Simulation summary

Formula & System & Functional & Remark & Separation between the In under attack and the departing O [Å] & Interatomic distance from the attacked In center to the S of the reacting molecule [Å] & Interatomic distance between the reacting molecule's S and the migrating H [Å] & Distance of the transferred hydrogen atom from the leaving oxygen atom [Å] \\
\hline
vitreous In$_{2}$O$_{3}$ & reaction In-O + H2S → In-SH + H-O of one molecule with one In-O bond, for one 2.15 Å In–O linkage taken as typical, its attacked In starting with 6 bonds to O and its outgoing O with 3 to In at 90° and 119° to the linkage, once the molecule has reacted & r2SCAN+rVV10 & a learned potential made the glass; other bonds change too; the molecule falls apart with no barrier & 3.38 & 2.57 & 2.68 & 0.99 \\